| Formula | Symmetry | Theory | Calculated smallest direct gap [eV] | experiment |
|---|---|---|---|---|
| fluorite calcium fluoride | - | GW (G₀W₀@PBE) | 11.25 | smallest direct gap = 11.7 eV (fluorite, single crystal, Γ15-Γ1 interband transition, above exciton peak, reflection spectra) |
| AlBNAs | R3m | HSE06@PBE | 1.400 | - |